DFT results

Task: estimate the DFT-LDA result for InBi [P2/m] (P2/m order with 42% unlike pairs).
Answer: density of states within about 0.4 eV of the Fermi level 0.520 states/eV per atom

Task: estimate the LDA (VWN) result for Nb2Sn2S7Se [P3m1, No. 156].
Answer: density of states within about 0.4 eV of the Fermi level 0.343 states/eV per atom

Task: estimate the GGA-PBEsol result for Pd2Cu13 [P-1, No. 2] (+1.5% biaxial strain in the (001) plane).
Answer: density of states within about 0.4 eV of the Fermi level 0.322 states/eV per atom, energy relative to the unstrained cell 3.289 meV/atom and mean in-plane stress, positive in tension 2.797 GPa

Q: What does BEEF-vdW give for PtV2SnS8 [P2/m, No. 10] (remark: doubtful: it relaxed to a cell whose proportions differ from the given one's by over 8%)?
A: The density of states within about 0.4 eV of the Fermi level is 0.516 states/eV per atom, the spin polarisation near the Fermi level is 68.95 % and the largest spin moment on one atom is 1.143 μB.

Q: What does DFT-LDA give for Bi10Te3 [R-3m, No. 166]?
A: The density of states within about 0.4 eV of the Fermi level is 0.173 states/eV per atom.

Task: estimate the TASK result for Sn4Ta4TeSe3 [I4mm, No. 107] (+2% biaxial strain in the (001) plane).
Answer: density of states within about 0.4 eV of the Fermi level 0.342 states/eV per atom

Q: What does WC give for molybdenum(IV) oxide [Pbcn, No. 60]?
A: The density of states within about 0.4 eV of the Fermi level is 0.400 states/eV per atom.

Task: estimate the optB86b-vdW result for Fe2CoMn3 [P2/m, No. 10] (-1.5% biaxial strain in the (010) plane).
Answer: density of states within about 0.4 eV of the Fermi level 1.298 states/eV per atom and largest spin moment on one atom 1.075 μB

Q: What does r2SCAN meta-GGA give for La3Pd4Cu4 [Immm, No. 71]?
A: The density of states within about 0.4 eV of the Fermi level is 0.427 states/eV per atom.

Task: estimate the DFT-LDA result for RuSi2 [Pnnm, No. 58] (on the lattice of CoSi2).
Answer: density of states within about 0.4 eV of the Fermi level 0.524 states/eV per atom

Task: estimate the BLYP result for marcasite-type cobalt dinitride.
Answer: density of states within about 0.4 eV of the Fermi level 0.427 states/eV per atom, spin polarisation near the Fermi level -16.67 % and largest spin moment on one atom 0.465 μB

Q: What does DFT-LDA give for Y4CoNi3Ga8 [Cm, No. 8]?
A: The density of states within about 0.4 eV of the Fermi level is 0.531 states/eV per atom.

Task: estimate the DFT-LDA result for L10 NiFe [P4/mmm, No. 123] (-1.5% uniaxial strain along [100]) (remark: not the ground state).
Answer: density of states within about 0.4 eV of the Fermi level 1.157 states/eV per atom and largest spin moment on one atom 2.505 μB
Experimentally, unstrained Fe0.5Ni0.5 (alloy, Fm-3m) has an ordered moment of 2.54 μB (single crystal, for Fe, 300 K, disordered, neutron scattering).

Task: estimate the r2SCAN meta-GGA result for Sr3MnBi2O9 [P-3m1, No. 164].
Answer: density of states within about 0.4 eV of the Fermi level 0.082 states/eV per atom, spin polarisation near the Fermi level 8.25 % and largest spin moment on one atom 2.875 μB

Task: estimate the GGA-PBEsol result for TaCr2MnO8 [Cm, No. 8].
Answer: density of states within about 0.4 eV of the Fermi level 0.280 states/eV per atom, spin polarisation near the Fermi level 67.85 % and largest spin moment on one atom 2.744 μB

Q: What does r2SCAN meta-GGA give for In2Ga5N6Sb [R3m]?
A: The density of states within about 0.4 eV of the Fermi level is 0.099 states/eV per atom.

Q: What does r2SCAN+SOC give for Zr2TiPt4Si4 [Immm, No. 71] (-2.4% uniaxial strain along [010])?
A: The density of states within about 0.4 eV of the Fermi level is 0.335 states/eV per atom.

Task: estimate the GGA-PBEsol result for LaCoAl4 [Cmcm, No. 63].
Answer: density of states within about 0.4 eV of the Fermi level 0.451 states/eV per atom

Task: estimate the LAK result for Hf5Zr3N8 [P2/m, No. 10].
Answer: density of states within about 0.4 eV of the Fermi level 0.280 states/eV per atom

Q: What does r2SCAN meta-GGA give for GeSn8C3 [P3m1, No. 156]?
A: The density of states within about 0.4 eV of the Fermi level is 0.391 states/eV per atom.

Q: What does GGA-PBEsol give for Sr6AgPt [R-3, No. 148]?
A: The density of states within about 0.4 eV of the Fermi level is 0.751 states/eV per atom.

Q: What does GGA-PBEsol give for E-phase TiNiSi (+2% uniaxial strain along [100])?
A: The density of states within about 0.4 eV of the Fermi level is 0.532 states/eV per atom, the energy relative to the unstrained cell is 3.527 meV/atom and the uniaxial stress, positive in tension is 4.600 GPa.

Task: estimate the rVV10 result for Hf2Zr2Se7Te [Cm, No. 8] (+1% uniaxial strain along [001]).
Answer: density of states within about 0.4 eV of the Fermi level 0.184 states/eV per atom, energy relative to the unstrained cell 0.753 meV/atom and uniaxial stress, positive in tension 0.920 GPa

Q: What does GGA-PBEsol give for ZnMoSe4 [P2/c, No. 13]?
A: The density of states within about 0.4 eV of the Fermi level is 0.505 states/eV per atom.